r²SCAN+rVV10 run on ordered CaSe0.5S0.5 in R-3m finished: density = 3.27 g/cm³, energy above competing phases = 7 meV/atom, cohesive energy = 4.96 eV/atom
r2SCAN run on W5Si3 in P4/nmm finished: density = 14.36 g/cm³, energy above competing phases = 9 meV/atom, cohesive energy = 6.90 eV/atom, states at Fermi level = 0.21 per eV per atom [experimental value: W5Si3 (I4/mcm): density = 14.4 g/cm³ (298 K)]
r2SCAN run on Na2TiN2 in C2/c finished: density = 2.77 g/cm³, energy above competing phases = 16 meV/atom, cohesive energy = 4.19 eV/atom
r2SCAN run on CsSc2S3 in P-3m1 finished: density = 3.85 g/cm³, energy above competing phases = 9 meV/atom, cohesive energy = 4.95 eV/atom, states at Fermi level = 0.31 per eV per atom
r2SCAN run on CsSc3In2Se6 in P-1 finished: density = 4.59 g/cm³, energy above competing phases = 32 meV/atom, cohesive energy = 4.28 eV/atom
r2SCAN run on GdMg11AlSi11O36 in Pm finished: density = 4.42 g/cm³, energy above competing phases = 259 meV/atom, cohesive energy = 5.86 eV/atom
r²SCAN+rVV10 run on Cu2HgSnTe3S in Cm finished: density = 6.53 g/cm³, energy above competing phases = 35 meV/atom, cohesive energy = 3.08 eV/atom
r2SCAN run on MnFe3Si4 in Im-3m finished: density = 6.81 g/cm³, energy above competing phases = 54 meV/atom, cohesive energy = 4.74 eV/atom, states at Fermi level = 0.42 per eV per atom